Computed values

Zn2WTe2Cl4 (space group R3m) | r²SCAN+rVV10 | formation energy per atom: -0.95 eV/atom
monoclinic RbSbS2 (space group C2/c) | r²SCAN | formation energy per atom: -0.86 eV/atom
triclinic Au2Sc3F15 (space group P-1) | r²SCAN | formation energy per atom: -2.98 eV/atom
hexagonal KBaSb (space group P-62m) | r²SCAN+rVV10 | formation energy per atom: -0.97 eV/atom
Li2Ti3Ag5 (space group P4/nmm) | r²SCAN | formation energy per atom: -0.07 eV/atom
Li2Cu2HfS4 (space group R-3m) | r²SCAN | formation energy per atom: -1.13 eV/atom
monoclinic Ba2Cd3Zn (space group P21/m) | r²SCAN | formation energy per atom: -0.33 eV/atom
NaRhPtB2 (space group Fdd2) | PBE | formation energy per atom: -0.33 eV/atom
YHg2 (space group P6/mmm) | r²SCAN | formation energy per atom: -0.49 eV/atom
cubic Ba2HfGeO6 (space group Fm-3m) | r²SCAN | formation energy per atom: -3.03 eV/atom
monoclinic Ge3O4F4 (space group P21/c) | r²SCAN+rVV10 | formation energy per atom: -2.20 eV/atom
rhombohedral FeMo(SO4)3 (space group R-3) | HSE06 | formation energy per atom: -1.51 eV/atom
Li5CoN2 (space group P6/mmm) | r²SCAN | formation energy per atom: -0.41 eV/atom
Zr3Ir5B2 (space group P4/mbm) | PBE | formation energy per atom: -0.77 eV/atom
monoclinic LaZrF7 (space group P21) | r²SCAN | formation energy per atom: -4.22 eV/atom
hexagonal ThS2 (space group P63mc) | r²SCAN+rVV10 | formation energy per atom: -2.14 eV/atom; vs expt.: ThS2 (orthorhombic, Pnma): formation enthalpy -627 kJ/mol, or -2.17 eV/atom
hexagonal SrNi2Pd3 (space group P6/mmm) | r²SCAN | formation energy per atom: -0.23 eV/atom
Th4Pa3Ru3 (space group Pnma) | r²SCAN | formation energy per atom: -0.37 eV/atom
cubic BaPa2O6 (space group Fm-3m) | r²SCAN | formation energy per atom: -3.69 eV/atom
cubic RaBaFeMoO6 (space group F-43m) | r²SCAN+U | formation energy per atom: -2.50 eV/atom
orthorhombic K3Pt5Au (space group Imma) | r²SCAN | formation energy per atom: -0.30 eV/atom
cubic Hf4Rh7Si6 (space group Im-3m) | r²SCAN | formation energy per atom: -1.05 eV/atom
tetragonal MoFeGe3 (space group P-4c2) | r²SCAN | formation energy per atom: 0.11 eV/atom
trigonal Ce2O2S (space group P-3m1) | r²SCAN | formation energy per atom: -3.39 eV/atom; vs expt.: formation enthalpy -1696.6 kJ/mol (hexagonal, 298 K)